DFT results

* a-Si3N4 with 4.3 NH2/nm² and 4.3 NH/nm², reaction RuO4 → RuO4* (in which the surface's Si-N bond parts) at a full inhibitor layer of methanesulfonic acid (bound by MeSO3H + NH2* → CH3SO3* + NH3; 3.4 per nm²), supercell area 1.16 nm², p_gas = 10 Pa: transition-state theory on r2SCAN+rVV10 (remark: not checked against measurements; a structure isn't fully relaxed; from a constrained structure, not a true saddle; its edge-sharing tetrahedra may be unusually reactive; its electronic state is in doubt; one patch of a glass that a learned potential made; other bonds change too; the final products' energy is unknown; the slab has a lower form; with estimated vibrations) log10 of the net turnover frequency in s⁻¹ at 150 °C, neglecting competing reactions -59.0, log10 of the net turnover frequency in s⁻¹ at 250 °C, neglecting competing reactions -47.5, log10 of the net turnover frequency in s⁻¹ at 350 °C, neglecting competing reactions -39.7
* clean (100)-oriented TiN surface, reaction Ru(EtCp)(dmpd) → Ru(dmpd)* + EtCp* (Ru(EtCp)(dmpd) = (2,4-dimethylpentadienyl)(ethylcyclopentadienyl)ruthenium) at a full inhibitor layer of butanal (bound by butanal → C4H7O* + ½ H2; 5.6 per nm²), supercell area 1.78 nm², p_gas = 10 Pa: transition-state theory on optB88-vdW//r2SCAN+rVV10 (remark: not checked against measurements; a surface atom is drawn up, over an unknown barrier; from a constrained structure, not a true saddle; the final products' energy is unknown; with estimated vibrations) log10 of the net turnover frequency in s⁻¹ at 150 °C, neglecting competing reactions -72.6, log10 of the net turnover frequency in s⁻¹ at 250 °C, neglecting competing reactions -59.0, log10 of the net turnover frequency in s⁻¹ at 350 °C, neglecting competing reactions -49.7
* clean W(110) surface, reaction MoOCl4 → MoOCl3* + Cl* at a full inhibitor layer of (dimethylamino)trimethylsilane (bound by SiMe3(NMe2) → SiC5H14N* + ½ H2; 2.0 per nm²), supercell area 1.48 nm², p_gas = 10 Pa: transition-state theory on optB88-vdW//r2SCAN+rVV10 (remark: not checked against measurements; other bonds change too; the inhibitors move aside, over an unknown barrier; the product can fall back, so it assumes a further step that takes 1 s; with estimated vibrations) log10 of the net turnover frequency in s⁻¹ at 250 °C, neglecting competing reactions 0.7, log10 of the net turnover frequency in s⁻¹ at 400 °C, neglecting competing reactions 0.6, log10 of the net turnover frequency in s⁻¹ at 550 °C, neglecting competing reactions 0.5
* a-SiO2 (4.1 OH/nm²), reaction Mo(CO)6 → Mo(CO)5* + CO at a full inhibitor layer of 1,3-dimethylimidazol-2-ylidene (bound by IMe + H* → C5H9N2*; 0.7 per nm²), supercell area 1.45 nm², p_gas = 10 Pa: transition-state theory on ωB97M-V//r2SCAN+rVV10 (remark: not checked against measurements; an unconfirmed saddle; one patch of a glass that a learned potential made; the slab has a lower form; with estimated vibrations) log10 of the net turnover frequency in s⁻¹ at 150 °C, neglecting competing reactions -7.2, log10 of the net turnover frequency in s⁻¹ at 250 °C, neglecting competing reactions -5.9, log10 of the net turnover frequency in s⁻¹ at 350 °C, neglecting competing reactions -4.9
* a-Al2O3 (7.2 OH/nm²), reaction O-H* + WOCl4 → O-WOCl3* + HCl, supercell area 1.11 nm², p_gas = 10 Pa: transition-state theory on HSE06-D3(BJ)//r2SCAN+rVV10 (remark: r2SCAN+rVV10 missed its lab check on sticking probabilities; a higher saddle may lie on the way; includes a surface proton's move; one patch of a glass that a learned potential made; other bonds change too; the slab has a lower form) log10 of the net turnover frequency in s⁻¹ at 150 °C, neglecting competing reactions 4.1, log10 of the net turnover frequency in s⁻¹ at 250 °C, neglecting competing reactions 4.1, log10 of the net turnover frequency in s⁻¹ at 350 °C, neglecting competing reactions 4.1, log10 of the net turnover frequency in s⁻¹ at 450 °C, neglecting competing reactions 4.0
* a-HfO2 (6.7 OH/nm²), reaction AcOH → OAc* + H* (by O-H scission; AcOH = acetic acid), supercell area 1.19 nm², p_gas = 10 Pa: transition-state theory on optB88-vdW//r2SCAN+rVV10 (remark: r2SCAN+rVV10 missed its lab check on sticking probabilities; no saddle was found; one patch of a glass that a learned potential made; other bonds change too; the product can fall back, so it assumes a further step that takes 1 s) log10 of the net turnover frequency in s⁻¹ at 150 °C, neglecting competing reactions 2.8, log10 of the net turnover frequency in s⁻¹ at 250 °C, neglecting competing reactions -0.3, log10 of the net turnover frequency in s⁻¹ at 350 °C, neglecting competing reactions -2.4, log10 of the net turnover frequency in s⁻¹ at 450 °C, neglecting competing reactions -3.9
* a-TiO2 (4.1 OH/nm²), reaction [C4H9O3P]H* + MoO2Cl2 → [C4H9O3P]MoO2Cl* + HCl at a full inhibitor layer of butylphosphonic acid (bound by BuPO3H2 + OH* → PC4H10O3* + H2O; 3.4 per nm²), supercell area 1.46 nm², p_gas = 10 Pa: transition-state theory on r2SCAN+rVV10 (remark: not checked against measurements; a chelated product may be lower; from a constrained structure, not a true saddle; one patch of a glass that a learned potential made; the products lie above the transition state; the separated products may be too high; with estimated vibrations) log10 of the net turnover frequency in s⁻¹ at 250 °C, neglecting competing reactions -2.1, log10 of the net turnover frequency in s⁻¹ at 400 °C, neglecting competing reactions -1.2, log10 of the net turnover frequency in s⁻¹ at 550 °C, neglecting competing reactions -0.6
* bare Mo(110), reaction MoOCl4 → MoCl4* + O* at a full inhibitor layer of acetylacetone (enol) (bound by Hacac → C5H7O2* + ½ H2; 3.3 per nm²), 1.54 nm² cell, gas at 10 Pa: transition-state theory on optB88-vdW//r2SCAN+rVV10 (remark: not checked against measurements; each molecule is taken to wait as the bound ion; from a constrained structure, not a true saddle; other bonds change too; the adsorbed precursor is ionized, so this holds only at about one per cell; the inhibitors move aside, over an unknown barrier; the product can fall back, so it assumes a further step that takes 1 s; with estimated vibrations) log10 of the net turnover frequency in s⁻¹ at 250 °C, neglecting competing reactions -10.7, log10 of the net turnover frequency in s⁻¹ at 400 °C, neglecting competing reactions -8.6, log10 of the net turnover frequency in s⁻¹ at 550 °C, neglecting competing reactions -8.8
* clean Ru(0001) surface, reaction Hf(NO3)4 → HfN4O12* (with its ring open) at a full inhibitor layer of acetic acid (bound by AcOH → C2H3O2* + ½ H2; 7.6 per nm²), less one molecule per cell,, supercell area 1.57 nm², p_gas = 10 Pa: transition-state theory on r2SCAN+rVV10 (remark: not checked against measurements; from a constrained structure, not a true saddle; the adsorbed precursor is ionized, so this holds only at about one per cell; the top may be a constrained point on the way into the layer; with estimated vibrations) log10 of the net turnover frequency in s⁻¹ at 150 °C, neglecting competing reactions 3.2, log10 of the net turnover frequency in s⁻¹ at 250 °C, neglecting competing reactions 2.3, log10 of the net turnover frequency in s⁻¹ at 350 °C, neglecting competing reactions 1.7